Calculations on the removal of one surface atom as H2O(g) on OH-covered amorphous HfO₂ (6.7 nm⁻²) at a HCl coverage of 1.7 nm⁻² (1.20 nm² slab cell) with RPBE//r²SCAN+rVV10 (remark: not checked against measurements; a rebuilt layer, which a real surface needn't reach; an upper bound; one patch of a glass that a learned potential made) yield a ΔE_removal at the most favorable site found, with any ligands drawn from the surface of 1.05 eV.
With PBEsol on HSE06 geometries, we obtain for the Ni_Zr defect in baddeleyite (zirconia) (charge +2, spin 1, about C1 symmetry, nucleus: O with 1 Ni at 1.92 Å and 2 Zr at 2.38 to 2.55 Å, with the most spin) (remark: a lower, rearranged state exists) a ¹⁷O Fermi contact term of -14.9 MHz, an anisotropic ¹⁷O hyperfine coupling constant b (A∥ = a + 2b) of -36.9 MHz, a quadrupolar coupling constant χ of oxygen-17 of -4.41 MHz and a Voronoi spin population of the atom of 0.728 electrons.
With DFT (r2SCAN), we obtain for the F_O-Zn_Al associate in alpha-alumina (R-3c, #167) (charge -2, atom: F with 3 Al at 1.77 to 2.29 Å, 3 O at 2.16 to 2.29 Å and 1 Zn at 2.17 Å, part of the defect) a ground-state partial charge on fluorine from Bader analysis of -0.94 e.
Calculations on O diffusion along the coincidence interface of Ru(0001) with Ta-terminated WC-type TaN(0001) (periodic interface cell with 16:13 surface cells, 13.9° between the lattices, TaN strain 2.2% × 2.2%) with DFT-PBEsol (remark: the same calculation in r2SCAN missed its lab check; an idealized interface) yield an Em(O_i) along [2-1-10] of 1.97 eV and an Em(O_i) along [01-10] of 1.97 eV.
Calculations on the aqueous cleavage of the Si-O bond of Si(OSiH3)3-OH (a cluster model of SiO2) by H3PO4 with H3O⁺ (3 further explicit waters, etchant at 1 mol/L, its parts already together, associative path) with r²SCAN-D4/SMD//B3LYP-D4 (remark: this method missed its lab check; the change with temperature is unreliable) yield a log10 of the Eyring rate constant per bond (s⁻¹) at 80 °C and 1 M preassociated etchant of 1.0 and a log10 of the Eyring rate constant per bond (s⁻¹) at 160 °C and 1 M preassociated etchant of 1.1.
With RPBE//rev-vdW-DF2, we obtain for atomic Ta on Al-terminated Al₃Ta(110) with 17.2 Al per nm² preadsorbed (slab cell with a surface area of 1.4 nm²) (remark: the same calculation in rev-vdW-DF2 missed its lab check on clean surfaces; the surface itself rearranges; an adsorbed state may be short-lived) an E_f vs. bulk Ta of 2.15 eV and an adsorption energy relative to that on the clean surface (positive = destabilized) of 0.12 eV.
Calculations on an O atom (bonded to 3 Ga; 3.63 Å from the defect) at interstitial H (charge -1; as a hydroxyl; nearest metals Ga at 2.4 Å, Zn at 2.5 Å, Zn at 2.7 Å, Ga at 3.2 Å and Ga at 3.2 Å) in amorphous gallium zinc oxide with an atomic Ga:Zn ratio of 2:1 with LAK on r²SCAN geometries (remark: such values missed their lab check; a learned potential made the glass; metals trap two of the electrons) yield a ¹⁷O QCC (C_Q) of 5.56 MHz.
With hybrid DFT (HSE06), we obtain for an O atom (bonded to 2 Si at 1.62 to 1.63 Å with an angle of 139°; 3.2 Å from the defect's centre; 3.5 Å into the amorphous SiO2 from the other interface) at interstitial C (charge -1; spin moment 1 μB; 4.5 Å into the amorphous SiO2 from the interface) in a stack of SiO2 on 4H-SiC(11-20) (remark: one small model of the interface) a ground-state intrinsic atomic orbital (IAO) charge on the oxygen atom of -0.92 e.
Calculations on a Ga atom (bonded to 5 O; 3.07 Å from the defect) at an O vacancy (charge 0; the missing O was bonded to 1 In and 2 Ga; nearest metals In at 1.8 Å, Ga at 1.8 Å, Ga at 3.0 Å, Ga at 3.1 Å and Ga at 3.5 Å) in amorphous indium gallium oxide with an atomic In:Ga ratio of 1:5 with LAK on r²SCAN geometries (remark: such values missed their lab check; a learned potential made the glass) yield a gallium-71 quadrupolar coupling C_Q of -22.5 MHz.
Calculations on the transformation of CH₃C(O)OOH plus SiH(NH₂)₂(SiH₃) into CH₃COOH plus SiH(NH₂)₂(OSiH₃) under aqueous conditions (in pure water, 1 M undissociated molecules, continuum solvation only) with ωB97M-V/C-PCM//B3LYP-D4 (remark: checked against only a few measurements) yield a reaction free energy at 25 °C of -547.5 kJ/mol.
Calculations on a self-supporting film (orientation (101), thickness 2.96 nm) of diplatinum silicide (I4/mmm, #139) (27 atomic layers thick, terminated on each side by Pt 0.82 Å above the next Si plane before relaxation, current in the [010] direction at 300 K) with PBEsol + non-self-consistent spin-orbit coupling on rescaled r²SCAN geometries (remark: not checked against measurements) yield a ballistic Landauer conductance per unit width at μ − EF = -0.2 eV of 14.9 G₀/nm, a ballistic Landauer conductance per unit width at μ − EF = -0.1 eV of 14.6 G₀/nm, a ballistic Landauer conductance per unit width at μ − EF = +0.1 eV of 14.9 G₀/nm and a ballistic Landauer conductance per unit width at μ − EF = +0.2 eV of 15.3 G₀/nm.
Calculations on a surface Ti atom (bonded to 5 N, and to Si of the adsorbate; level with the adsorbate-free surface's top heavy atom) beside reacted SiMe2Cl2 (split into C2H6ClSi (on Ti) and Cl (on Ti)) on bare, unpassivated (100) TiN (adsorbed at an areal density of 0.86/nm²) with r²SCAN ΔSCF on r²SCAN+rVV10 geometries (remark: its lab check passed, but had no case like this; its calibration, in a metal, may not carry over; other products may be lower) yield a Ti 2p3/2 BE (vs. EF, one-point calibration to experiment) of 454.79 eV.